r2SCAN+rVV10 with HSE06 band edges run on monolayer HfS2 on Ru(10-11) (remark: this method failed a lab check: a barrier's change between two contacts, against spectra) finished: Schottky barrier to the conduction band = 0.478 eV, Schottky barrier to the valence band = 1.575 eV
r2SCAN with HSE06 band edges run on GaP(100) with a HfSi2 overlayer (remark: this method failed a lab check: a barrier's change between two contacts on one III–V crystal; this method failed a lab check: a barrier's change between two nitrides or other such compounds on Si or Ge) finished: Schottky barrier to the conduction band = 1.20 eV, Schottky barrier to the valence band = 1.04 eV
r2SCAN+rVV10 with HSE06 band edges run on zinc-blende AlSb(110) with a B2 ErMg(110) overlayer (remark: this method failed a lab check: a barrier's change between two metals on one substrate; 4f levels left out) finished: Schottky barrier to the conduction band = 0.81 eV, Schottky barrier to the valence band = 0.75 eV
r2SCAN with HSE06 band edges run on AlGaN2(10-10) with a CrB overlayer (remark: this method failed its lab check) finished: Schottky barrier to the conduction band = 1.79 eV, Schottky barrier to the valence band = 2.39 eV